First-principles data

crystal & space group & system & functional & remark & maximum eigenvalue of the electron effective mass tensor at the HSE06 level [m_e] \\
\hline
Mg2Zn2InNS4 & Pca2_1, no. 29 & carriers: electrons & DFT-HSE06 & or more & 50 \\
AlTe2Br4 & I4/mmm, no. 139 & carriers: electrons & DFT-HSE06 & or more & 50 \\